DFT results

| compound | symmetry | functional | result |
|---|---|---|---|
| Ta4Sr3O12F2 | No. 166 | r2SCAN | elastic constant (C11) 283 GPa; elastic constant (C12) 73.1 GPa; elastic constant (C13) 76.4 GPa; elastic constant (C33) 289 GPa; elastic constant (C44) 90.7 GPa; elastic constant (C14) 16.3 GPa |
| SrPdGe | P213 | r2SCAN | wavelength (dip in reflectance) 440 nm; reflectance (dip in reflectance) 50 % |